[PET-MAD-S 1.6 (machine-learned potential)] Zn₂Sn₂P₃Sb (C2), Si incorporated on the Sb sublattice, 1 in 4: substitution energy = 0.79 eV
[DFT-HSE06] Pt₇Cu (Fm-3m), Sb incorporated on the Pt sublattice (next to 2 Cu and 10 Pt), 1 in 28 (remark: doubtful): substitution energy = -1.24 eV
[PET-MAD-S 1.6 (machine-learned potential)] Nb₆WPd (I4/mmm), Ti incorporated on the Nb sublattice (next to 12 Nb, 1 Pd and 1 W), 1 in 24: substitution energy = -0.05 eV
[DFT-r2SCAN] Hf₃Si₂ (P4/mbm), Ir incorporated on the Si sublattice, 1 in 12 (remark: doubtful): substitution energy = 0.77 eV
[DFT-r2SCAN] NbVO₅ (Pnma), Bi incorporated on the Nb sublattice, 1 in 4: substitution energy = 7.84 eV
[DFT-HSE06] monoclinic Ga₂Se₃, In incorporated on the Ga sublattice (site 2 of 2), 1 in 12 (remark: doubtful: it includes the strain energy of another functional's geometry): substitution energy = 0.19 eV
[DFT-PBEsol] Cd4SeTe3 (Pc), S substituting for Te (site 2 of 3), 1 in 12: substitution energy = -0.42 eV
[DFT-r2SCAN] Ba₂ZrSnO₆ (Fm-3m), As incorporated on the O sublattice, 1 in 24: substitution energy = 8.62 eV